DFT results

Formula, Case, Method, Remark, Energy of reaction per attached molecule starting from the unfunctionalised substrate and the gas (negative if downhill) [eV], Monolayer formation energy per unit area from the uncoated surface and the gas (negative if favourable) [eV/nm²], Substrate workfunction (WF) before SAM deposition [eV]
unmodified copper (111), "ordered monolayer of the amine C6H7N (R-NH2 → RNH2*, R = phenyl), grafting density 3.64 molecules/nm², 1 per simulation cell", rev-vdW-DF2, not checked against measurements, -0.86, -3.1, 5.07